r2SCAN gives Cu2GaNiSc4 (R-3m, rhombohedral) a Drude plasma frequency of 4.50 eV, a root-mean-square Fermi velocity of 4.35 ×10⁵ m/s, a resistivity–mean free path product (ρλ) of 11.1 ×10⁻¹⁶ Ω m², a smallest principal plasma frequency of 4.27 eV, a ħω_p (max) of 4.62 eV and a resistivity–mean free path product along the best axis of 10.6 ×10⁻¹⁶ Ω m².